DFT-HSE06 gives trigonal Ga₅InAs₃Sb₃ [P3m1, no. 156] (+2.4% biaxial strain parallel to (0001), zero out-of-plane strain) a strain-induced change in total energy of 13.29 meV per atom and a mean biaxial stress (tension positive) of 3.437 GPa.

DFT-r2SCAN predicts that zinc-blende aluminum arsenide [F-43m, no. 216] (applied [001]–[110] shear of +4.5%) has a strain-induced change in total energy of 8.418 meV per atom and a τ_shear of 2.619 GPa.

r2SCAN+D3(BJ) gives rhombohedral CaMgO₂ [R-3m, no. 166] (-2.4% equibiaxial strain in (0001)) a strain-induced change in total energy of 13.08 meV per atom and a mean biaxial stress (tension positive) of -8.005 GPa.

PET-OMat-S (machine-learned potential) predicts that monoclinic monocalcium aluminate [P2₁/m, no. 11] (+2.4% [100] uniaxial strain, lateral dimensions fixed) has a strain-induced change in total energy of 7.216 meV per atom and a tension-positive uniaxial stress of 8.842 GPa.

r2SCAN+D3(BJ)-ATM gives rhombohedral ordered Mg₀.₂Cd₀.₈Se [R3m, no. 160] (-1.2% equibiaxial strain in (0001)) a strain-induced change in total energy of 2.197 meV per atom and a mean biaxial stress (tension positive) of -1.056 GPa.

DFT-PBEsol gives hexagonal cadmium telluride (uniaxially strained by -0.5% along [0001]) a strain-induced change in total energy of 0.190 meV per atom and a tension-positive uniaxial stress of -0.268 GPa.

DFT (LDA) predicts that rhombohedral ordered Sn₀.₂Ge₀.₈Se₀.₈Te₀.₂ [R3m, no. 160] (+1.5% biaxial strain parallel to (0001), zero out-of-plane strain) has a strain-induced change in total energy of 4.480 meV per atom and a mean biaxial stress (tension positive) of 1.982 GPa.

CHGNet 0.3.0 (machine-learned potential) predicts that beta-magnesium silver antimonide (+0.75% equibiaxial strain in (100)) has a strain-induced change in total energy of 0.335 meV per atom and a mean biaxial stress (tension positive) of 0.309 GPa.